CsInSe2 (I4/mcm) was studied in r2SCAN+rVV10, where its pressure dependence of the mean index of refraction d⟨n⟩/dP equals 38.79 10⁻³ per GPa, its stress-optical constant C_max equals 46.9 per TPa, its largest longitudinal-mode acousto-optic figure of merit equals 76.54 10⁻¹⁵ s³/kg and its largest Brillouin scattering figure of merit n⁷p²/ρv equals 854 10⁻⁹ m² s/kg.

Within r2SCAN+rVV10, Li2SnGeS4 (Ama2) is found to have a pressure dependence of the mean index of refraction d⟨n⟩/dP of 62.25 10⁻³ per GPa, a stress-optical constant C_max of 65.4 per TPa, a largest longitudinal-mode acousto-optic figure of merit of 277.1 10⁻¹⁵ s³/kg and a largest Brillouin scattering figure of merit n⁷p²/ρv of 5331.1 10⁻⁹ m² s/kg.

LiAuI2 (C2/c) was studied in r2SCAN+rVV10, where its pressure dependence of the mean index of refraction d⟨n⟩/dP equals 119.19 10⁻³ per GPa, its largest longitudinal-mode acousto-optic figure of merit equals 540.8 10⁻¹⁵ s³/kg and its largest Brillouin scattering figure of merit n⁷p²/ρv equals 2689.6 10⁻⁹ m² s/kg.

K2NaGaP2 (Ibam) was studied in r2SCAN+rVV10, where its pressure dependence of the mean index of refraction d⟨n⟩/dP equals -6.50 10⁻³ per GPa, its stress-optical constant C_max equals 28.3 per TPa, its largest longitudinal-mode acousto-optic figure of merit equals 11.89 10⁻¹⁵ s³/kg and its largest Brillouin scattering figure of merit n⁷p²/ρv equals 104.3 10⁻⁹ m² s/kg.

Within r2SCAN+rVV10, YAc3Nb4O16 (P-4) is found to have a pressure dependence of the mean index of refraction d⟨n⟩/dP of 4.74 10⁻³ per GPa, a stress-optical constant C_max of 15.9 per TPa, a largest longitudinal-mode acousto-optic figure of merit of 2.46 10⁻¹⁵ s³/kg and a largest Brillouin scattering figure of merit n⁷p²/ρv of 122.4 10⁻⁹ m² s/kg.

CsGaTe2 (C2/c) was studied in r2SCAN+rVV10, where its pressure dependence of the mean index of refraction d⟨n⟩/dP equals 113.40 10⁻³ per GPa, its stress-optical constant C_max equals 80.3 per TPa, its largest longitudinal-mode acousto-optic figure of merit equals 552.6 10⁻¹⁵ s³/kg and its largest Brillouin scattering figure of merit n⁷p²/ρv equals 3005.5 10⁻⁹ m² s/kg.

Within r2SCAN+rVV10, Ba2PCl (R-3m) is found to have a pressure dependence of the mean index of refraction d⟨n⟩/dP of 33.94 10⁻³ per GPa, a stress-optical constant C_max of 21.3 per TPa, a largest longitudinal-mode acousto-optic figure of merit of 84.29 10⁻¹⁵ s³/kg and a largest Brillouin scattering figure of merit n⁷p²/ρv of 1227.5 10⁻⁹ m² s/kg.

Within r2SCAN+rVV10, alpha-LiAlH4 (P21/c) is found to have a pressure dependence of the mean index of refraction d⟨n⟩/dP of 38.13 10⁻³ per GPa, a stress-optical constant C_max of 21.9 per TPa, a largest longitudinal-mode acousto-optic figure of merit of 16.69 10⁻¹⁵ s³/kg and a largest Brillouin scattering figure of merit n⁷p²/ρv of 690.3 10⁻⁹ m² s/kg.